formula  system  method  remark  result
Pt substituting for one Cu atom at a depth of 3.5 Å in Al-terminated θ-CuAl$_2$(001)  -  rev-vdW-DF2  this method missed its lab check on pure metals  substitution energy (Pt taken from solid Pt, Cu returned to solid Cu) -1.82 eV
Al-terminated Al$_3$Ta(110) slab with Pt substituted at one Al site 1.1 Å below the surface  -  rev-vdW-DF2  this method missed its lab check on pure metals  substitution energy (Pt taken from solid Pt, Al returned to solid Al) -0.64 eV; segregation energy (from the like site 4.0 Å deep, negative if this site is favored) -0.65 eV
Zn substituting for one Si atom in the outermost atomic layer of Si-terminated IrSi(011)  indices refer to a cell with b < a < c  rev-vdW-DF2  this method missed its lab check on pure metals  substitution energy (Zn taken from solid Zn, Si returned to solid Si) 0.85 eV; segregation energy (from the like site 4.5 Å deep, negative if this site is favored) -0.81 eV
TaSi$_2$(10$\bar{1}$2) slab with one C atom substituted at the Ta site 3.3 Å below its Si-terminated surface  C does not stay on-site when relaxed  RPBE on rescaled rev-vdW-DF2 geometries  the same calculation in rev-vdW-DF2 missed its lab check on pure metals; a host atom moved far off its site  substitution energy (C taken from gaseous CH4 minus 2 H2, Ta returned to solid Ta) 5.85 eV
single O-for-Rh substitution in the uppermost atomic plane of Rh(111)  O does not stay on-site when relaxed  r2SCAN+rVV10 on rescaled rev-vdW-DF2 geometries  the same calculation in rev-vdW-DF2 missed its lab check on pure metals; the slab may have a lower magnetic state  substitution energy (O taken from gaseous H2O minus H2, Rh returned to solid Rh) 1.75 eV; segregation energy (from the like site 4.3 Å deep, negative if this site is favored) -1.97 eV
Ni in place of one W atom 4.6 Å below the W(100) surface  -  r2SCAN+rVV10 on rescaled rev-vdW-DF2 geometries  the same calculation in rev-vdW-DF2 missed its lab check on pure metals  substitution energy (Ni taken from ferromagnetic solid Ni, W returned to solid W) 1.34 eV
one aluminum atom incorporated on the nickel sublattice of NiSi at 3.3 Å below the Ni/Si-terminated (010) face  indices refer to a cell with b < a < c  rev-vdW-DF2  this method missed its lab check on pure metals  substitution energy (Al taken from solid Al, Ni returned to ferromagnetic solid Ni) 1.91 eV; segregation energy (from the like site 5.0 Å deep, negative if this site is favored) -0.07 eV
W in place of one Si atom in the top plane of the Co/Si-terminated CoSi2(110) surface  W relaxes off the site  BEEF-vdW on rescaled rev-vdW-DF2 geometries  the same calculation in rev-vdW-DF2 missed its lab check on pure metals  substitution energy (W taken from solid W, Si returned to solid Si) 1.71 eV; segregation energy (from the like site 3.8 Å deep, negative if this site is favored) 0.62 eV
one iridium atom incorporated on the aluminum sublattice of NiAl at 2.1 Å below the Al/Ni-terminated (110) face  -  BEEF-vdW on rescaled rev-vdW-DF2 geometries  the same calculation in rev-vdW-DF2 missed its lab check on pure metals  substitution energy (Ir taken from solid Ir, Al returned to solid Al) 1.29 eV; segregation energy (from the like site 4.2 Å deep, negative if this site is favored) -0.07 eV
Ta in place of one Mo atom 4.6 Å below the Mo/Si-terminated tetragonal MoSi2(110) surface  -  BEEF-vdW on rescaled rev-vdW-DF2 geometries  the same calculation in rev-vdW-DF2 missed its lab check on pure metals  substitution energy (Ta taken from solid Ta, Mo returned to solid Mo) 0.47 eV
Zn substituting for one Ir atom 4.6 Å beneath the stepped Ir(211) surface  -  rev-vdW-DF2  this method missed its lab check on pure metals  substitution energy (Zn taken from solid Zn, Ir returned to solid Ir) 0.12 eV
one magnesium atom incorporated on the cobalt sublattice of CoSi at 4.3 Å below the Co/Si-terminated (100) face  -  r2SCAN+rVV10 on rescaled rev-vdW-DF2 geometries  the same calculation in rev-vdW-DF2 missed its lab check on pure metals; the slab may have a lower magnetic state; the clean slab may be magnetic  substitution energy (Mg taken from solid Mg, Co returned to ferromagnetic solid Co) 2.31 eV
Cl substituting for one Si atom in the top layer of Si/Ti-terminated Ti$_5$Si$_3$(0001)  -  RPBE on rescaled rev-vdW-DF2 geometries  the same calculation in rev-vdW-DF2 missed its lab check on pure metals; metastable, as the impurity lies lower away from the site  substitution energy (Cl taken from gaseous HCl minus ½ H2, Si returned to solid Si) -0.04 eV; segregation energy (from the like site 5.1 Å deep, negative if this site is favored) -2.90 eV
ZrSi$_2$(021) slab with one W atom substituted at the Zr site 4.3 Å below its Si-terminated surface  axes c < a < b  RPBE on rescaled rev-vdW-DF2 geometries  the same calculation in rev-vdW-DF2 missed its lab check on pure metals  substitution energy (W taken from solid W, Zr returned to solid Zr) 2.24 eV; segregation energy (from the like site 4.6 Å deep, negative if this site is favored) -0.04 eV
Sb in place of one Ru atom 0.2 Å below the Ru/Si-terminated CsCl-type RuSi(110) surface  Sb relaxes off the site  rev-vdW-DF2  this method missed its lab check on pure metals; metastable, as the impurity lies lower away from the site  substitution energy (Sb taken from gaseous SbH3 minus 3/2 H2, Ru returned to solid Ru) -0.28 eV; segregation energy (from the like site 4.2 Å deep, negative if this site is favored) -4.25 eV
Pt_Ti defect at a depth of 4.5 Å in Si-terminated C49-TiSi$_2$(021)  axes a < c < b, Pt relaxes off the site  RPBE on rescaled rev-vdW-DF2 geometries  the same calculation in rev-vdW-DF2 missed its lab check on pure metals; the real surface would probably be partly covered by its own adatoms  substitution energy (Pt taken from solid Pt, Ti returned to solid Ti) 2.23 eV
Cu in place of one Co atom 1.9 Å below the ferromagnetic Co(0001) surface  -  BEEF-vdW on rescaled rev-vdW-DF2 geometries  the same calculation in rev-vdW-DF2 missed its lab check on pure metals  substitution energy (Cu taken from solid Cu, Co returned to ferromagnetic solid Co) 0.57 eV; segregation energy (from the like site 4.0 Å deep, negative if this site is favored) 0.10 eV
RuAl(100) slab with one B atom substituted at the Ru site 1.3 Å below its Al-terminated surface  B does not stay on-site when relaxed  rev-vdW-DF2  this method missed its lab check on pure metals  substitution energy (B taken from gaseous BH3 minus 3/2 H2, Ru returned to solid Ru) 1.38 eV; segregation energy (from the like site 4.3 Å deep, negative if this site is favored) 0.25 eV
W in place of one Mo atom 2.5 Å below the Mo(111) surface  -  RPBE on rescaled rev-vdW-DF2 geometries  the same calculation in rev-vdW-DF2 missed its lab check on pure metals  substitution energy (W taken from solid W, Mo returned to solid Mo) 0.03 eV; segregation energy (from the like site 5.2 Å deep, negative if this site is favored) 0.01 eV
B_Ru in Ru(0001) (site depth 2.1 Å)  -  rev-vdW-DF2  this method missed its lab check on pure metals  substitution energy (B taken from gaseous BH3 minus 3/2 H2, Ru returned to solid Ru) 0.60 eV; segregation energy (from the like site 4.2 Å deep, negative if this site is favored) -0.37 eV
Si-terminated NbSi$_2$(10$\bar{1}$2) slab with Sb substituted at one Si site 4.1 Å below the surface  -  RPBE on rescaled rev-vdW-DF2 geometries  the same calculation in rev-vdW-DF2 missed its lab check on pure metals  substitution energy (Sb taken from gaseous SbH3 minus 3/2 H2, Si returned to solid Si) 0.44 eV
Br substituting for one Al atom in the top layer of Al/Co-terminated CoAl(110)  Br does not stay on-site when relaxed  rev-vdW-DF2  this method missed its lab check on pure metals  substitution energy (Br taken from gaseous HBr minus ½ H2, Al returned to solid Al) 0.98 eV; segregation energy (from the like site 4.1 Å deep, negative if this site is favored) -4.34 eV
Ru substituting for one Si atom at a depth of 4.4 Å in Si-terminated tetragonal WSi$_2$(112)  Ru does not stay on-site when relaxed  RPBE on rescaled rev-vdW-DF2 geometries  the same calculation in rev-vdW-DF2 missed its lab check on pure metals  substitution energy (Ru taken from solid Ru, Si returned to solid Si) 2.29 eV
I_Rh in RhAl(110) (Al/Rh-terminated, site depth 0.2 Å)  I does not stay on-site when relaxed  BEEF-vdW on rescaled rev-vdW-DF2 geometries  the same calculation in rev-vdW-DF2 missed its lab check on pure metals  substitution energy (I taken from gaseous HI minus ½ H2, Rh returned to solid Rh) 0.01 eV; segregation energy (from the like site 4.3 Å deep, negative if this site is favored) -7.05 eV
Sc-terminated ScSi(010) slab with F substituted at one Sc site 4.8 Å below the surface  axes c < a < b, F relaxes off the site  BEEF-vdW on rescaled rev-vdW-DF2 geometries  the same calculation in rev-vdW-DF2 missed its lab check on pure metals  substitution energy (F taken from gaseous HF minus ½ H2, Sc returned to solid Sc) 2.44 eV
molybdenum substituted for one titanium atom lying 1.3 Å beneath the aluminum-terminated (110) surface of gamma TiAl  reference cell for Miller indices: 4 atoms  r2SCAN+rVV10 on rescaled rev-vdW-DF2 geometries  the same calculation in rev-vdW-DF2 missed its lab check on pure metals; the slab may have a lower magnetic state  substitution energy (Mo taken from solid Mo, Ti returned to solid Ti) 0.36 eV; segregation energy (from the like site 4.2 Å deep, negative if this site is favored) 0.06 eV
Hf_Pt in Pt(111) (site depth 4.6 Å)  -  rev-vdW-DF2  this method missed its lab check on pure metals  substitution energy (Hf taken from solid Hf, Pt returned to solid Pt) -4.62 eV
Cl in place of one Ti atom 4.5 Å below the Ti(0001) surface  Cl relaxes off the site  r2SCAN+rVV10 on rescaled rev-vdW-DF2 geometries  the same calculation in rev-vdW-DF2 missed its lab check on pure metals; magnetic, but relaxed without spin; a whole plane shifted sideways, so it may depend on the slab's size  substitution energy (Cl taken from gaseous HCl minus ½ H2, Ti returned to solid Ti) 1.08 eV
Si in place of one Cu atom 1.8 Å below the Cu(100) surface  -  rev-vdW-DF2  this method missed its lab check on pure metals  substitution energy (Si taken from solid Si, Cu returned to solid Cu) -0.15 eV; segregation energy (from the like site 5.4 Å deep, negative if this site is favored) 0.12 eV
substitutional iridium on an ruthenium site in a-Ru$_{37}$Ta$_{37}$N$_{26}$  sample mean, one value per site  RPBE on r2SCAN geometries  not checked against measurements; a learned potential made the glass; only 2 sites gave a value  substitution energy (against bulk Ir and bulk Ru) -0.38 eV
Si-terminated PtSi(011) slab with Ta substituted at one Si site 5.1 Å below the surface  indices refer to a cell with b < a < c  r2SCAN+rVV10 on rescaled rev-vdW-DF2 geometries  the same calculation in rev-vdW-DF2 missed its lab check on pure metals  substitution energy (Ta taken from solid Ta, Si returned to solid Si) 1.95 eV
Ir in place of one Sc atom 4.9 Å below the Al/Sc-terminated Al3Sc(111) surface  -  r2SCAN+rVV10 on rescaled rev-vdW-DF2 geometries  the same calculation in rev-vdW-DF2 missed its lab check on pure metals  substitution energy (Ir taken from solid Ir, Sc returned to solid Sc) 1.48 eV